Computed values

Crystal	System	Theory	Remark	Electronic energy ΔE of transition state 1 (2 hydrogen transfers and Si–F bond formation) referenced to the free reactants [kJ/mol]
aqueous cleavage of the Si-C bond of SiF-CH2 at a corner of the cage Si4(CH2)6, whose other corners bear H (a cluster model of SiC) by HF	3 additional explicit H₂O, etchant at 1 mol L⁻¹, associative reaction path	ωB97M-V/SMD//B3LYP-D4	this method missed its lab check; a structure keeps a stray imaginary mode	74.8